Simulation summary

Cu2Ge2HfTi (space group No. 63)
functional: PET-MAD-S 1.6 (machine-learned potential)
formation energy: -0.51 eV/atom